{"formula": "bixbyite In₂O₃", "case": "complex formed by a hydrogen interstitial defect and a zinc dopant on an indium site", "xc": "PBE0", "E_bind (positive = bound) for Zn_{In}× + Hᵢ• ⇌ (Zn_{In}–Hᵢ)• [eV]": 0.48, "E_bind (positive = bound) for Zn_{In}′ + Hᵢ• ⇌ (Zn_{In}–Hᵢ)× [eV]": 0.86}
{"formula": "NpAl₂(100) slab", "sg": "Fd3̄m", "case": "a half layer of Al termination above Np", "xc": "DFT-r2SCAN", "workfunction [eV]": 3.52}